{"compound": "LiGaPaBr6 (lithium gallium protactinium bromide)", "space_group": "P-31c", "method": "r²SCAN+rVV10", "Li–Br nearest-neighbor distance [Å]": 2.74, "Pa–Br nearest-neighbor distance [Å]": 2.81, "Ga–Br nearest-neighbor distance [Å]": 3.06}
{"compound": "LaPd3Ga intermetallic", "space_group": "Imma", "method": "r2SCAN meta-GGA", "Pd–Ga nearest-neighbor distance [Å]": 2.51, "La–Pd nearest-neighbor distance [Å]": 3.10}
{"compound": "Ba4Sr5 intermetallic", "space_group": "I4/mmm", "method": "r2SCAN meta-GGA", "closest Sr–Sr contact distance [Å]": 4.38, "Ba–Sr nearest-neighbor distance [Å]": 4.39}
{"compound": "Ni5TiP6O24", "space_group": "R3", "method": "r²SCAN+U", "P–O nearest-neighbor distance [Å]": 1.51, "Ti–O nearest-neighbor distance [Å]": 1.86, "Ni–O nearest-neighbor distance [Å]": 1.94}
{"compound": "Pr4As3 (praseodymium arsenide)", "space_group": "I-43d", "method": "r²SCAN+rVV10", "Pr–As nearest-neighbor distance [Å]": 2.98}
{"compound": "Hf3Ga3Al2", "space_group": "Cmcm", "method": "r2SCAN meta-GGA", "Ga–Al nearest-neighbor distance [Å]": 2.48, "Hf–Ga nearest-neighbor distance [Å]": 2.79}
{"compound": "C17H13NO3", "space_group": "P-1", "method": "r²SCAN+rVV10", "C–H nearest-neighbor distance [Å]": 1.08, "C–O nearest-neighbor distance [Å]": 1.20, "C–N nearest-neighbor distance [Å]": 1.29, "closest C–C contact distance [Å]": 1.36}
{"compound": "AlHgIO6", "space_group": "P-31c", "method": "r2SCAN meta-GGA", "I–O nearest-neighbor distance [Å]": 1.88, "Al–O nearest-neighbor distance [Å]": 1.91, "Hg–O nearest-neighbor distance [Å]": 2.38}
{"compound": "Ti2Ir3In2 intermetallic", "space_group": "R-3m", "method": "r2SCAN meta-GGA", "Ti–Ir nearest-neighbor distance [Å]": 2.58, "Ir–In nearest-neighbor distance [Å]": 2.83}
{"compound": "Sc4FeZn3 intermetallic", "space_group": "P4/mmm", "method": "r2SCAN meta-GGA", "Sc–Fe nearest-neighbor distance [Å]": 2.79, "Sc–Zn nearest-neighbor distance [Å]": 2.87}
{"compound": "Sr4YTi5O15 (strontium yttrium titanium oxide)", "space_group": "C2/m", "method": "r²SCAN+U", "Ti–O nearest-neighbor distance [Å]": 1.93, "Y–O nearest-neighbor distance [Å]": 2.63, "Sr–O nearest-neighbor distance [Å]": 2.71}
{"compound": "PtAu2Zn4", "space_group": "Cmmm", "method": "r2SCAN meta-GGA", "Au–Zn nearest-neighbor distance [Å]": 2.61, "Pt–Zn nearest-neighbor distance [Å]": 2.65}
{"compound": "BaScGe", "space_group": "P4/nmm", "method": "r2SCAN meta-GGA", "Sc–Ge nearest-neighbor distance [Å]": 2.80, "Ba–Ge nearest-neighbor distance [Å]": 3.50}
{"compound": "Hf2CuN (hafnium copper nitride)", "space_group": "Cmcm", "method": "r2SCAN meta-GGA", "Hf–N nearest-neighbor distance [Å]": 2.21, "closest Cu–Cu contact distance [Å]": 2.56}
{"compound": "C16H16FNO3", "space_group": "P21", "method": "r²SCAN+rVV10", "C–H nearest-neighbor distance [Å]": 1.08, "C–N nearest-neighbor distance [Å]": 1.28, "C–O nearest-neighbor distance [Å]": 1.35, "C–F nearest-neighbor distance [Å]": 1.36, "closest C–C contact distance [Å]": 1.38}
{"compound": "Ag12InAl3", "space_group": "P4/mmm", "method": "r2SCAN meta-GGA", "Ag–Al nearest-neighbor distance [Å]": 2.84, "closest Ag–Ag contact distance [Å]": 2.85, "Ag–In nearest-neighbor distance [Å]": 2.92}
{"compound": "FrHgSbTe3", "space_group": "P21/m", "method": "r²SCAN+rVV10", "Hg–Te nearest-neighbor distance [Å]": 2.83, "Sb–Te nearest-neighbor distance [Å]": 2.84, "Fr–Te nearest-neighbor distance [Å]": 3.88}
{"compound": "Y5Mg4Pd2 intermetallic", "space_group": "Pbam", "method": "r2SCAN meta-GGA", "Y–Pd nearest-neighbor distance [Å]": 2.85, "Mg–Pd nearest-neighbor distance [Å]": 2.93, "Y–Mg nearest-neighbor distance [Å]": 3.26}
{"compound": "Cs3MnCl7 (cesium manganese chloride)", "space_group": "P4/mbm", "method": "r²SCAN+U+rVV10", "Mn–Cl nearest-neighbor distance [Å]": 2.28, "Cs–Cl nearest-neighbor distance [Å]": 3.42}
{"compound": "EuPuF6 (europium plutonium fluoride)", "space_group": "Fm-3m", "method": "r2SCAN meta-GGA", "Pu–F nearest-neighbor distance [Å]": 2.23, "Eu–F nearest-neighbor distance [Å]": 2.32}
{"compound": "ScCoAl", "space_group": "P-62m", "method": "r2SCAN meta-GGA", "Co–Al nearest-neighbor distance [Å]": 2.43, "Sc–Co nearest-neighbor distance [Å]": 2.70}
{"compound": "C11H9Cl2N3O", "space_group": "P-1", "method": "r²SCAN+rVV10", "C–H nearest-neighbor distance [Å]": 1.08, "C–O nearest-neighbor distance [Å]": 1.22, "C–N nearest-neighbor distance [Å]": 1.33, "closest C–C contact distance [Å]": 1.38, "C–Cl nearest-neighbor distance [Å]": 1.72}
{"compound": "Fe2Ir9Zn intermetallic", "space_group": "P4/mmm", "method": "r2SCAN meta-GGA", "Fe–Ir nearest-neighbor distance [Å]": 2.65, "closest Ir–Ir contact distance [Å]": 2.68, "Ir–Zn nearest-neighbor distance [Å]": 2.70}
{"compound": "Sr3HgPtO6 (strontium mercury platinum oxide)", "space_group": "R-3c", "method": "r2SCAN meta-GGA", "Pt–O nearest-neighbor distance [Å]": 2.04, "Hg–O nearest-neighbor distance [Å]": 2.42, "Sr–O nearest-neighbor distance [Å]": 2.58}
{"compound": "KBe4P3 (potassium beryllium phosphide)", "space_group": "P4/mmm", "method": "r2SCAN meta-GGA", "Be–P nearest-neighbor distance [Å]": 2.15, "K–P nearest-neighbor distance [Å]": 3.38}
{"compound": "Hf4C2BiP", "space_group": "P-6m2", "method": "r2SCAN meta-GGA", "Hf–C nearest-neighbor distance [Å]": 2.29, "Hf–P nearest-neighbor distance [Å]": 2.64, "Hf–Bi nearest-neighbor distance [Å]": 3.12}
{"compound": "ZrMn3 intermetallic", "space_group": "P1", "method": "r2SCAN meta-GGA", "closest Mn–Mn contact distance [Å]": 2.46, "Zr–Mn nearest-neighbor distance [Å]": 2.90}
{"compound": "BaAg4Cu3F12 (barium silver copper fluoride)", "space_group": "Im-3", "method": "r2SCAN meta-GGA", "Cu–F nearest-neighbor distance [Å]": 1.89, "Ag–F nearest-neighbor distance [Å]": 2.37, "Ba–F nearest-neighbor distance [Å]": 3.06}
{"compound": "NiGeF6", "space_group": "P-31c", "method": "r²SCAN+U", "Ge–F nearest-neighbor distance [Å]": 1.80, "Ni–F nearest-neighbor distance [Å]": 2.01}
{"compound": "SrSc2In9", "space_group": "P4/mmm", "method": "r2SCAN meta-GGA", "Sc–In nearest-neighbor distance [Å]": 3.15, "closest In–In contact distance [Å]": 3.16, "Sr–In nearest-neighbor distance [Å]": 3.25}
{"compound": "BaGdO2 (barium gadolinium oxide)", "space_group": "R-3m", "method": "r2SCAN meta-GGA", "Gd–O nearest-neighbor distance [Å]": 2.38, "Ba–O nearest-neighbor distance [Å]": 2.84}
{"compound": "CaMgAg6", "space_group": "Pmm2", "method": "r2SCAN meta-GGA", "closest Ag–Ag contact distance [Å]": 2.83, "Mg–Ag nearest-neighbor distance [Å]": 2.92, "Ca–Ag nearest-neighbor distance [Å]": 3.02}